Computed values

GGA-PBEsol run on alpha-cristobalite SiO2 (101) surface carrying 4.9 × 10¹⁴ single silanols/cm², band of the bend of OH bonded to Si (mixed with the Si-O stretch of OH bonded to Si; motion of the slab's own bonds; 2 modes per cell) at the reacting site before the step O-H* + SiPh(OMe)3 → O-SiPh(OMe)2* + MeOH, slab model with a cell area of 1.6 nm² (remark: such values missed their lab check in r2SCAN+rVV10) finished: intensity-weighted band centre (harmonic) = 992 cm⁻¹